DFT results

Al7BN8 (Cm), Hf on Al's site, an ordered alloy, on the 4b site with 4 N neighbours at a mean 1.90 Å by DD-RSH-CAM (remark: a lower state may be missing; this method missed its lab check on levels) → ZPL energy for hole capture by the 0 charge state 4.32 eV, Franck–Condon relaxation energy on hole trapping by the 0 charge state 1.08 eV, average phonon energy ⟨ħω⟩ for hole trapping at a defect of charge 0 84 meV, lower limit on the Huang–Rhys factor for hole capture by a center of charge 0 12.9, classical hole capture barrier (q = 0) 2.42 eV, photoluminescence peak energy for radiative recombination of a valence-band hole with the defect in charge state 0 3.24 eV
a-Ga-Zn-O (cation ratio Ga:Zn = 1:2), Zn atom (bonded to 4 O at 1.91 to 2.05 Å), defect-free, melt-quenched sample 2 by r2SCAN with semicore states (remark: such values missed their lab check; a learned potential made the glass) → zinc-67 quadrupolar coupling C_Q -24.8 MHz
OsO$_4$(OH)$_2$²⁻ (aq), geometry: distorted octahedral, multiplicity: 1 by ωB97M-V/SMD//B3LYP-D4 with no outer waters → WBI_min(Os–O$_{oxo}$) 1.18, WBI_max(Os=O) 1.29, Os-OH bond order (Wiberg) 0.37
gaseous imidazole by PBE0-D3(BJ)//ωB97X-D3(BJ) → vertical ionization potential 8.95 eV, adiabatic ionization energy (AIE) 8.65 eV
ML ZrSe$_2$/ML In$_2$S$_3$ vdW heterostructure (In$_2$S$_3$ in the polar α-In$_2$Se$_3$ phase), 1×1 on 1×1 unit cells, mismatch taken up by the polar layer, its dipole directed away from ZrSe$_2$, which is on the side with sixfold coordination by rev-vdW-DF2 (remark: not checked against measurements; rough, as the gap is nearly or fully closed) → valence band offset (ZrSe$_2$ VBM minus polar-layer VBM) 1.192 eV, ZrSe$_2$ VBM with respect to the vacuum level below the polar layer -4.401 eV, CB offset of ZrSe$_2$ measured from the polar layer's CB edge 0.303 eV, conduction-band minimum (CBM) energy of ZrSe$_2$, with the vacuum level below the polar layer set to zero -4.015 eV
romarchite (SnO), Pt$_{Sn}$ defect by r2SCAN+rVV10 → minimum Pt–O interatomic distance in charge state 0 2.02 Å, off-centre displacement of the Pt atom at charge 0 0.90 Å
[Ga(C$_2$O$_4$)(H$_2$O)$_4$]+ in aqueous media, octahedral, singlet, ligand bound by 2 carboxyl O; ligand, in any protonation state: oxalate by ωB97M-V/SMD//B3LYP-D4 with 12 explicit outer waters → total outer-water charge (IAO) 0.58 e
the reaction AlO* → Al* + O* on Al-terminated RuAl(100) by harmonic transition-state theory on RPBE//rev-vdW-DF2 → log₁₀ of the forward rate constant k$_f$ (s⁻¹) at 200 °C 0.5, log₁₀ of the forward rate constant k$_f$ (s⁻¹) at 300 °C 2.6, log₁₀ of the forward rate constant k$_f$ (s⁻¹) at 400 °C 4.2, base-10 logarithm of the per-site reverse rate constant in s⁻¹ at 300 °C and unit coverages 8.5
the gas-phase dissociation Co(CO)2(NO)(NH3) → Co(CO)2(NH3) + NO by r2SCAN-D4//ωB97X-D3(BJ) (remark: not checked against measurements) → dissociation energy at 0 K 2.57 eV
Sc-W co-doped m-Hf$_{0.5}$Zr$_{0.5}$O$_2$ (P21/c), 6.25 cat% Sc and 3.12 cat% W, zero stress, one Zr$_{15}$Hf$_{14}$Sc$_2$WO$_{64}$ special quasirandom structure (SQS) by DFT (PBEsol) (remark: not checked against measurements) → shortest pseudocubic lattice parameter 5.104 Å, second-longest pseudocubic lattice parameter 5.184 Å, pseudocubic long-axis length 5.276 Å
the reaction RhF6(g) + 3 CH3CH2OH(g) → Rh(s) + 3 CH3CHO(g) + 6 HF(g) by ωB97M(2) with measured sublimation enthalpies (remark: the same calculation in ωB97M-V missed its lab check) → ΔH(298 K) of reaction -7.52 eV
beta′-AgZn (Pm$\bar{3}$m), crystal structure from r2SCAN by LAK + Boltzmann transport with a constant relaxation time (remark: the same calculation in r2SCAN missed its lab check on Hall coefficients for a constant mean free path; the mean Hall coefficient's sign depends on the scattering that is assumed) → initial slope dρ_H/dB of the ordinary Hall resistivity at 295 K (negative if electron-like) 0.074 ×10⁻¹⁰ m³/C
amorphous TiO2 with 4.1 OH per nm², reaction O-H* + Ru(EtCp)2 → O-Ru(EtCp)* + EtCpH (Ru(EtCp)2 = bis(ethylcyclopentadienyl)ruthenium) at a full inhibitor layer of acetylacetone (enol) (bound by Hacac + OH* → C5H7O2* + H2O; 2.0 per nm²), 1.46 nm² cell by rev-vdW-DF2//r2SCAN+rVV10 (remark: not checked against measurements; one patch of a glass that a learned potential made) → adsorbed-product state energy with respect to the isolated reactants 0.92 eV, energy of the separated products relative to the separated reactants 0.79 eV
clean W(110) vs. a-Si$_3$N$_4$ bearing 4.3 NH$_2$/nm² and 4.3 NH/nm², initial uptake of tetrakis(dimethylamido)hafnium after the inhibitor trimethylamine (100 Pa; a full layer wherever it stays), precursor gas at 10 Pa by transition-state theory on optB88-vdW//r2SCAN+rVV10 (no better than guessing on published processes) (remark: r2SCAN+rVV10 missed its lab check on sticking probabilities; first steps on ideal surfaces, not a film's selectivity; one patch of a glass that a learned potential made; the slab has a lower form; this approach missed its lab check on selectivity; uptake on W(110) may be too high) → orders of magnitude by which uptake on W(110) is faster than on Si$_3$N$_4$ at 150 °C -12.4, orders of magnitude by which uptake on W(110) is faster than on Si$_3$N$_4$ at 250 °C -10.4, orders of magnitude by which uptake on W(110) is faster than on Si$_3$N$_4$ at 350 °C -8.7
gaseous AuF2, name: gold difluoride by ωB97X-D3(BJ) → ω_1 (harmonic, 4 modes in ascending order) 134 cm-1, ω_2 (harmonic, 4 modes in ascending order) 137 cm-1, ω_3 (harmonic, 4 modes in ascending order) 535 cm-1, ω_4 (harmonic, 4 modes in ascending order) 676 cm-1
C (Fd$\bar{3}$m), Cu$_{C}$ defect, charge state -1, 2 unpaired electrons, free-carrier scattering neglected, defect concentration 1 × 10²⁰ cm⁻³ by PBEsol (partly with r2SCAN force constants) + T-matrix and Boltzmann transport (remark: the same calculation in r2SCAN missed its lab check on dopants that give free carriers; leaves out scattering by the defect's spin or reorientation; rough, as its spin state depends on the k-points) → mean inverse phonon lifetime at 4 THz from defect-induced force-constant changes alone 3.9 ns⁻¹, mean inverse phonon lifetime at 6 THz from defect-induced force-constant changes alone 35 ns⁻¹, mean inverse phonon lifetime at 8 THz from defect-induced force-constant changes alone 230 ns⁻¹, mean inverse phonon lifetime at 12 THz from defect-induced force-constant changes alone 220 ns⁻¹, mean inverse phonon lifetime at 16 THz from defect-induced force-constant changes alone 180 ns⁻¹, mean inverse phonon lifetime at 24 THz from defect-induced force-constant changes alone 99 ns⁻¹
amorphous SiO$_2$ slab bearing 4.1 OH per square nanometer of surface, band of the antisymmetric Si-Cl stretch of Cl bonded to Si (mixed with the skeletal bend at Si bonded to C, two Cl and O; one mode per cell) at the reacting site after the step O-H* + Si(nPr)Cl3 → O-Si(nPr)Cl2* + HCl, 1.5 nm² per periodic cell by DFT (PBEsol) (remark: not checked against measurements; one small patch, and a learned potential made the glass; the product may have lower forms) → out-of-plane IR intensity per cell 42 km/mol
β-Si3N4(0001) with 6.0 NH2 and 6.0 NH per nm², reaction N-BCl2* + N2H4 → N-BCl(NHNH2)* + HCl (co-reactant's ligand exchange; following N-H* + BCl3 → N-BCl2* + HCl; the grafted B is bonded to one NH of the surface), 1.50 nm² cell by r2SCAN+rVV10 → QTAIM (Bader) charge of the reacting B atom at the transition state 2.22 e, QTAIM (Bader) charge of the reacting Cl atom at the transition state -0.77 e, QTAIM (Bader) charge of the reacting N atom at the transition state -1.04 e, QTAIM (Bader) charge of the reacting H atom at the transition state 0.49 e
gaseous BCl3, name: boron trichloride by ωB97M-V//ωB97X-D3(BJ) → B(2p) character of the attached electron's orbital at the anion's equilibrium geometry 38 %, Cl(3p) character of the attached electron's orbital at the anion's equilibrium geometry 27 %, B(2s) character of the attached electron's orbital at the anion's equilibrium geometry 19 %, residual weight of the relaxed anion's extra-electron orbital after projecting out the occupied free-atom shells 16 %, RMS radius of the excess-electron orbital in the relaxed anion 1.9 Å
Ru(0001)-p(2×2)-O (θ = 1/4, hcp sites), Cl atom (bonded to Al; one of 2 alike) of intact adsorbed AlCl3, at a coverage of 0.99/nm² by r2SCAN ΔSCF on r2SCAN+rVV10 geometries (remark: not checked against measurements) → ΔE$_B$(Cl 2p3/2) relative to Al-bonded Cl in AlCl$_3$ gas with the surface's pre-adsorption work function added -2.53 eV, Cl 2p3/2 XPS shift due to initial-state effects, relative to Al-bound Cl in AlCl$_3$ vapor, after adding the work function of the surface without adsorbate -0.95 eV, final-state term of ΔBE(Cl 2p3/2) vs. Cl bonded to Al in gas-phase AlCl$_3$, after adding the work function Φ of the adsorbate-free surface -1.58 eV
MoO2(CH3C(O)CC(CH3)O)(acac) adsorbed on Mo(110), acac: acetylacetonate by rev-vdW-DF2 (remark: close to its periodic image, so may depend on the cell's size) → q$_{Bader}$(ads) -4.46 e, work-function difference between the surface with and without the adsorbate, one adsorbate per 1.75 nm² -0.76 eV, ω$_{max}$ of the adsorbate (harmonic) 3079 cm-1
second transition state in the aqueous cleavage of the In-O bond of In(OH)2(H2O)-OSn(OH)3 (a cluster model of an oxide of In, Ga, Zn or Sn, such as IGZO or ITO) by H3PO4, 3 further explicit waters, etchant at 1 mol/L, a path on which the metal first binds the new group; at this point: In-O breaks by B3LYP-D4/C-PCM → interatomic distance r(In-O) for the bond to the departing group 2.919 Å, unsigned wavenumber of the imaginary mode 101 cm-1
AlI$_3$ bound to hydroxylated α-Al$_2$O$_3$(0001), areal density of bridging OH 15.3/nm², non-dissociative adsorption, θ = 0.73 nm⁻² by rev-vdW-DF2//r2SCAN+rVV10 (remark: not checked against measurements; counts from the monomer, though the vapour can be largely dimers) → E$_{ad}$ (negative values indicate attraction to the surface) -2.75 eV
Mo(HBr)NBr_ads → MoNBr_ads + HBr_ads on Mo$_2$N(001) (β phase, Mo/N surface termination) by optB88-vdW//rev-vdW-DF2 (remark: the same calculation in rev-vdW-DF2 missed its lab check) → activation energy (E$_a$) relative to the adsorbed reactant state 0.22 eV